clean Si(100) p(2×2) with asymmetric dimers, etch step (*Si)2(*SiBr)SiBr → the surface without it + SiBr2(g) (SiBr2 leaving, with its neighbour's Br; once the site has reacted with 1 Br2), surface area of 1.18 nm² per cell; r²SCAN+rVV10 (remark: this method missed its lab check on barriers; a higher saddle may lie on the way; for the first to leave a perfect terrace; it's only for a move to another site; the saddle covers only part of the step; the saddle may be that of another motion); E_a 3.14 eV; backward barrier from the adsorbed product state 0.45 eV; overall barrier including desorption (largest rise from any state to a later one) 5.48 eV